At the r²SCAN with spin–orbit coupling + Boltzmann transport level, MoPt2-type Pt2W (remark: the same calculation in r2SCAN missed its lab check) shows a phonon-limited electrical resistivity along a at 295 K of 10.3 μΩ cm, a b-axis phonon-limited resistivity at 295 K of 22.5 μΩ cm, a ρph along the c axis at 295 K of 51.4 μΩ cm and a directionally averaged electron-phonon resistivity at 295 K of 18.7 μΩ cm.

At the PBEsol + Boltzmann transport level, Ni2AuSn4 in R-3m (remark: the same calculation in r2SCAN missed its lab check) shows a phonon-limited electrical resistivity along a at 295 K of 8.45 μΩ cm, a ρph along the c axis at 295 K of 18.8 μΩ cm and a directionally averaged electron-phonon resistivity at 295 K of 10.4 μΩ cm.

According to PBEsol + Boltzmann transport, orthorhombic Au3Hf in Pmmn, No. 59 (a < b setting) (remark: the same calculation in r2SCAN missed its lab check) has a phonon-limited electrical resistivity along a at 295 K of 19.9 μΩ cm, a b-axis phonon-limited resistivity at 295 K of 13.3 μΩ cm, a ρph along the c axis at 295 K of 32.8 μΩ cm and a directionally averaged electron-phonon resistivity at 295 K of 19.2 μΩ cm.

At the r²SCAN + Boltzmann transport level, MoCo2B4 in Immm (remark: this method missed its lab check) shows a phonon-limited electrical resistivity along a at 295 K of 10.8 μΩ cm, a b-axis phonon-limited resistivity at 295 K of 8.83 μΩ cm, a ρph along the c axis at 295 K of 14.7 μΩ cm and a directionally averaged electron-phonon resistivity at 295 K of 11.0 μΩ cm.